Calculated properties

r2SCAN predicts that BaLa2MgRu in P4/mmm has a quadrupole coupling size (La) of 21.4 MHz, a highest NQR line (La) of 4.57 MHz, a field gradient Vzz (Mg) of -3.24 ×10²¹ V/m², a field gradient's asymmetry (Mg) of 0.00, a quadrupole coupling size (Mg) of 15.6 MHz and a highest NQR line (Mg) of 4.67 MHz. r2SCAN predicts that TiMnP in Pnma has a quadrupole coupling size (Mn) of 14.1 MHz, a highest NQR line (Mn) of 3.92 MHz, a field gradient Vzz (P) of -1.08 ×10²¹ V/m² and a field gradient's asymmetry (P) of 0.29.